MACE-MPA-0 (machine-learned potential) predicts that WTaCuAl5 in P4/mmm, #123 has a wavenumber of the lowest-lying optical phonon at the Brillouin zone centre (negative if imaginary) of 86.93 cm^-1. DFT (PBEsol) gives Zn3NSb in Pm-3m, #221 a DOS within ~0.2 eV of EF of 0.237 states/eV per atom.